{"compound": "monoclinic HfS₈SnTa₂", "space_group": "P2/m, #10", "method": "BEEF-vdW", "remark": "doubtful: it includes the strain energy of another functional's geometry", "ΔH_f [eV/atom]": -0.99}
{"compound": "tetragonal Gd₃OZr", "space_group": "P4̄m2, #115", "method": "MACE-MPA-0 (machine-learned potential)", "mean atomic volume [Å³ per atom]": 23.3}
{"compound": "CaZrPbO5", "space_group": "P-1", "system": "-1.2% uniaxial strain along [100]", "method": "r²SCAN+rVV10", "strain-induced change in total energy [meV atom⁻¹]": 0.907, "σ (uniaxial, tension positive) [GPa]": -1.712}
{"compound": "Ga2SbSe", "space_group": "R-3m", "method": "DFT (r2SCAN)", "softest optical mode frequency at q = 0 (negative if unstable) [cm⁻¹]": 39.29}
{"compound": "monoclinic O₂Te", "space_group": "C2, #5", "system": "(100) plane strained biaxially by -1.5%", "method": "PET-OMAD-S+D3(BJ) (machine-learned potential)", "remark": "doubtful: it relaxed to a cell whose proportions differ from the given one's by over 8%", "strain-induced change in total energy [meV atom⁻¹]": 1.787, "average in-plane stress (tensile positive) [GPa]": -1.347}
{"compound": "tetragonal Bi₄Hg₂SiSn", "space_group": "I4̄, #82", "method": "hybrid DFT (HSE06)", "ΔH_f [eV/atom]": 0.16}
{"compound": "Al5Sb3As2", "space_group": "Cm", "system": "+0.75% biaxial strain in the (001) plane", "method": "hybrid DFT (HSE06)", "calculated E_g (direct) [eV]": 1.998, "strain-induced change in total energy [meV atom⁻¹]": 1.063, "average in-plane stress (tensile positive) [GPa]": 0.846}
{"compound": "KAg2InCl6", "space_group": "R-3", "method": "DFT (PBEsol)", "modulus of rigidity (Hill average) [GPa]": 6.68, "polycrystalline Young's modulus (Hill) [GPa]": 17.74, "stiffness matrix element C11 [GPa]": 38.03, "stiffness matrix element C12 [GPa]": 20.76, "stiffness matrix element C13 [GPa]": 9.05}